At the r²SCAN level, orthorhombic AlZn2AsSe2 (C222, no. 21) shows a shear modulus G of 34 GPa and a Young modulus of 87 GPa.

At the r²SCAN+rVV10 level, trigonal Cu6BC5N2 (P3m1, no. 156) shows a shear modulus G of 95 GPa and a Young modulus of 234 GPa.

According to r²SCAN+rVV10, monoclinic Fe3MnBa8S16 (Pm, no. 6) has a shear modulus G of 20 GPa and a Young modulus of 52 GPa.

According to r²SCAN+D4, monoclinic CdBiO2Cl (P2_1/m, no. 11) has a shear modulus G of 20 GPa and a Young modulus of 55 GPa.

According to r²SCAN, monoclinic GaCu3Ni9V3 (P2_1/m, no. 11) has a shear modulus G of 87 GPa and a Young modulus of 230 GPa.

At the r²SCAN+U level, monoclinic MoPdO4 (C2/c, no. 15) shows a shear modulus G of 15 GPa and a Young modulus of 35 GPa.

According to r²SCAN+D4, monoclinic NbZrTe4 (P2/m, no. 10) has a shear modulus G of 21 GPa and a Young modulus of 50 GPa.

At the r²SCAN level, trigonal AlBe4C2N (P3m1, no. 156) shows a shear modulus G of 184 GPa and a Young modulus of 424 GPa.

At the r²SCAN level, B1 magnesia shows a shear modulus G of 135 GPa and a Young modulus of 319 GPa. In experiments on it, the shear modulus is 128 GPa (cubic, polycrystal, 293 K) and the Young's modulus is 310 GPa (NaCl type, polycrystal).

According to r²SCAN, tetragonal Ir2RuZr (P4/mmm, no. 123) has a shear modulus G of 133 GPa and a Young modulus of 344 GPa.

According to r²SCAN+rVV10, rhombohedral GaMg2SbO6 (R3, no. 146) has a shear modulus G of 99 GPa and a Young modulus of 252 GPa.

According to r²SCAN, cubic Al2Ga3La3O12 (Ia-3d, no. 230) has a shear modulus G of 86 GPa and a Young modulus of 220 GPa.

According to r²SCAN, tetragonal Pd2Ca5As (I4/mcm, no. 140) has a shear modulus G of 20 GPa and a Young modulus of 52 GPa.

According to r²SCAN+U, Cs3VMo2(SO4)6 (P-1) has a shear modulus G of 21 GPa and a Young modulus of 50 GPa.

At the r²SCAN level, trigonal Ni2CoSi6 (P-3m1, no. 164) shows a shear modulus G of 90 GPa and a Young modulus of 232 GPa.

According to r²SCAN, tetragonal Al4Co2Fe (I4/mmm, no. 139) has a shear modulus G of 102 GPa and a Young modulus of 244 GPa.

At the r²SCAN level, hexagonal PtRe (P-6m2, no. 187) shows a shear modulus G of 142 GPa and a Young modulus of 376 GPa.

According to r²SCAN, rhombohedral Cr2AgAs2S4 (R-3m, no. 166) has a shear modulus G of 18 GPa and a Young modulus of 49 GPa.

According to r²SCAN, orthorhombic In2Zn8O11 (Immm, no. 71) has a shear modulus G of 46 GPa and a Young modulus of 124 GPa.

At the r²SCAN level, LiZr3Pd2N (Pmma) shows a shear modulus G of 38 GPa and a Young modulus of 101 GPa.

At the r²SCAN level, tetragonal Zr3Sb (I-4, no. 82) shows a shear modulus G of 52 GPa and a Young modulus of 135 GPa.

According to r²SCAN, orthorhombic Ga2Pt3GeSi3 (Pmmn, no. 59) has a shear modulus G of 31 GPa and a Young modulus of 86 GPa.

According to r²SCAN, Li2PrBO4 (I-42m) has a shear modulus G of 76 GPa and a Young modulus of 197 GPa.

At the r²SCAN+rVV10 level, hexagonal AlCdLiF6 (P-6c2, no. 188) shows a shear modulus G of 38 GPa and a Young modulus of 99 GPa.

At the r²SCAN level, orthorhombic Al5Ti2Ge (Cmmm, no. 65) shows a shear modulus G of 97 GPa and a Young modulus of 229 GPa.

According to r²SCAN+rVV10, rhombohedral Sc4KO2N3 (R-3m, no. 166) has a shear modulus G of 111 GPa and a Young modulus of 272 GPa.

According to r²SCAN, trigonal Al35Si2P35 (P3m1, no. 156) has a shear modulus G of 50 GPa and a Young modulus of 127 GPa.

At the r²SCAN+D4 level, SiTeS (P21/c) shows a shear modulus G of 6 GPa and a Young modulus of 16 GPa.

At the r²SCAN+U level, Ni2SiO4 (Fd-3m) shows a shear modulus G of 110 GPa and a Young modulus of 283 GPa. In the lab, Ni2SiO4 (Fd-3m) shows a shear modulus of 106 GPa (spinel, single crystal, 298 K).

At the r²SCAN level, KLa12Sn2MoO24 (R-3) shows a shear modulus G of 39 GPa and a Young modulus of 104 GPa.

At the r²SCAN level, rhombohedral Zr5Y2O13 (R3, no. 146) shows a shear modulus G of 97 GPa and a Young modulus of 253 GPa.

At the r²SCAN level, Ti2Re2Rh2AlSi2 (I4/mmm) shows a shear modulus G of 119 GPa and a Young modulus of 305 GPa.